At the DD-r²SCANH with spin-orbit coupling level, InAlSb<sub>2</sub> [P-4m2, #115] shows a computed band gap E<sub>g</sub> of 1.14 eV.

According to r2SCAN meta-GGA, the Rh<sub>2</sub>HfSn(111) surface [I4/mmm, #139] has an E<sub>surf</sub> of 1.72 J/m2.

At the r2SCAN meta-GGA level, Tc4FeGe3 [P-31m] shows a shear modulus G of 92 GPa and a Young modulus of 241 GPa.

According to r2SCAN meta-GGA, Ta<sub>4</sub>FeCu [P4/mcc, #124] has a total magnetic moment per atom of 0.00 μ_B/atom.

At the DFT (PBEsol) level, Ag<sub>2</sub>HgSiSe<sub>4</sub> [I-42m, #121] shows a cell volume per atom of 25.1 Å3/atom.

According to the study of adsorption in HSE06+D4 (starting from r²SCAN's structures), the (100) surface of InNb3O9 [C2/c] has an OH adsorption energy (HSE06+D4) of 0.99 eV.

At the r2SCAN meta-GGA level, the (110) surface of ZrRhSb [F-43m] shows a valence band maximum below the vacuum level of 4.09 eV.

According to r2SCAN meta-GGA, the (151) surface of Tb2Zn2Ga3 [Cmcm] has a workfunction of 4.11 eV.

According to r2SCAN meta-GGA, SrPm4S5 [R-3m] (remark: 4f moments left out) has a total magnetic moment per atom of 0.00 μ_B/atom.

According to r2SCAN meta-GGA, C<sub>i</sub> in RbFe<sub>2</sub>P<sub>2</sub> [I4/mmm, #139] has a C binding energy (one added atom) of -2.17 eV, a volume change on inserting one C atom of 9.6 Å^3 and a ΔM<sub>tot</sub> of the cell on adding one C atom of 0.00 μ_B.

At the r²SCAN+rVV10 level, Ba2OTe [P4/nmm] shows a bulk modulus B<sub>0</sub> of 41 GPa.

At the RPBE level, the Zr<sub>4</sub>FeCo(110) surface [I422, #97] shows an adsorption energy of intact NH<sub>3</sub> (RPBE) of -0.72 eV.

At the r²SCAN+U level, Mn<sub>2</sub>GaO<sub>4</sub> [Imma, #74] shows a shear modulus G of 56 GPa and a Young modulus of 151 GPa.

According to HSE06 hybrid DFT, YSb<sub>3</sub>Te<sub>6</sub> [R3m, #160] has a computed direct band gap of 0.69 eV and a computed band gap including spin-orbit coupling of 0.21 eV.

At the r²SCAN+rVV10 level, Sr2TaO3N [Immm] shows a bulk modulus B<sub>0</sub> of 152 GPa.

At the HSE06 hybrid DFT level, Cu6TaNbTe8 [P-4m2] shows a computed band gap including spin-orbit coupling of 1.44 eV.

At the derived from HSE06, and from the study of self-trapping (r²SCAN, with the carrier's self-interaction removed), with any spin-orbit correction level, Mg<sub>2</sub>AuAlS<sub>4</sub> [I-42m, #121] shows a computed band gap (including any spin-orbit correction) minus the self-trapped hole level depth of 2.02 eV.

According to r2SCAN meta-GGA, CuSc17Ir6O36 [P1] has a calculated density of 6.06 g/cm3, an energy relative to the most stable decomposition products of 83 meV per atom and an E<sub>coh</sub> of 6.52 eV atom⁻¹.

According to r²SCAN+U, ZrTi<sub>7</sub>V<sub>16</sub>O<sub>32</sub> [I-42m, #121] has a bulk modulus B<sub>0</sub> of 179 GPa.

At the r²SCAN+U level, ilmenite-type MnVO<sub>3</sub> [P-1, #2] shows a calculated density of 4.82 g/cm3 and an energy relative to the most stable decomposition products of 11 meV per atom.

At the HSE06 (on a learned potential's structures, which DFT didn't relax again where its forces were small, with any size correction from that potential's own relaxations, and in HSE06's lattice) level, orthorhombic La<sub>2</sub>CoO<sub>4</sub> (remark: here with no correction for the supercell's size) shows a HSE06 hybrid-functional diffusion barrier of oxygen vacancies along the easiest route of 0.59 eV.

At the the study of a defect (r²SCAN, against HSE06's band edges, with one trapped carrier's self-interaction removed) level, Cu<sub>i</sub> in thoreaulite (SnTa<sub>2</sub>O<sub>6</sub>) shows a ΔE<sub>f</sub> of the defect at midgap under optimal growth conditions for its formation of 1.42 eV and an energy to form the interstitial from its elemental reservoir at a mid-gap Fermi level of 1.42 eV.

According to BEEF-vdW, on RPBE's structures, the Li<sub>2</sub>Pd<sub>3</sub>Cu<sub>3</sub>(112) surface [Pmmm, #47] has a H adsorption energy (BEEF-vdW) of -0.31 eV, a BEEF-vdW-computed energy of adsorption for CO of -1.23 eV and a ΔΔE_ads(H − CO) from DFT with BEEF-vdW of 0.92 eV.

According to r2SCAN meta-GGA, SrGa<sub>2</sub>As<sub>2</sub> [P2/m, #10] has an ion-clamped dielectric constant (r²SCAN) of 11.58.